First-principles data

With DFT-HSE06, we obtain for cubic Cs2HgTe (Fm-3m, No. 225) a calculated least direct gap of 2.65 eV.